First-principles data

Crystal	Space group	Functional	Net moment [μB per atom]
rhombohedral LuZr2N	R3m	r2SCAN+rVV10	0.00
orthorhombic PdTl2Po2	Pbam	r2SCAN+rVV10	0.00
tetragonal LiCa3NbN4	I41/a	DFT (r2SCAN)	0.00
cubic Ba2LuIrO6	Fm-3m	DFT (r2SCAN)	0.20
Fe2BeSi	P4/mmm	DFT (r2SCAN)	0.00
orthorhombic zirconium pentatelluride (ZrTe5)	Cmcm	r2SCAN+rVV10	0.00
BiCuTe2	P3m1	DFT (PBE)	0.00
orthorhombic potassium metasilicate (K2SiO3)	Cmcm	DFT (r2SCAN)	0.00
hexagonal LiCaCu4	P-6m2	DFT (PBE)	0.00
orthorhombic ZrPdSi	Pnma	DFT (r2SCAN)	0.00
YSbF6	Pm	DFT (r2SCAN)	0.00
NaZnSi	P4/nmm	DFT (r2SCAN)	0.00